Simulation summary

When the Mn_Cu-O_i pair in CuAl2 in I4/mcm (θ structure, 96-site cell, d = 3.12 Å, 2 host atoms neighbouring both, O with 4 Al neighbours) is calculated with PBEsol on rescaled r²SCAN geometries (remark: not checked against measurements; the functionals find different magnetic states), the binding energy (positive if they attract) is -0.074 eV.

When one He atom in non-crystalline Ta3N5 (at one cell's bottleneck, in a ring of 5 Ta and 5 N atoms, centred 1.91 Å from the nearest atom of the undisturbed glass, closest contact He to Ta 2.10 Å) is calculated with r²SCAN+rVV10 (remark: not checked against measurements; a learned potential made the glass; bonds of the glass change), the barrier to permeation (highest point of the easiest path through the glass, relative to the free gas) is 1.59 eV, the barrier to diffusion (highest point of the easiest path through the glass, relative to the lowest site) is 1.60 eV and the zero-point correction to the barrier to permeation is 0.07 eV.

When germanium impurity atoms dissolved in NbN in P-6m2 (Δμ_i ≤ 0 and vacancy E_f ≥ 0 as the only bounds on the rich limits, no limits from other compounds) is calculated with RPBE on r²SCAN geometries (remark: the same calculation in r2SCAN missed its lab check; this route is in doubt), the equilibrium activation energy of diffusion by N vacancies, from its most stable site (Nb-rich) is 4.99 eV and the equilibrium activation energy of diffusion by N vacancies, from its most stable site (N-rich) is 10.25 eV.

When the elementary step SiFCH3* → CH3* + SiF* on CoSi2(110) with mixed Co/Si termination is calculated with harmonic transition-state theory on optB88-vdW//rev-vdW-DF2 (remark: the same calculation in rev-vdW-DF2 missed its lab check on barriers), the log10 of the forward rate constant in s⁻¹ (200 °C) is 1.5, the log10 of the forward rate constant in s⁻¹ (300 °C) is 3.4, the log10 of the forward rate constant in s⁻¹ (400 °C) is 4.7 and the log10 of the backward rate constant in s⁻¹ (300 °C, per site at unit coverages) is 3.7.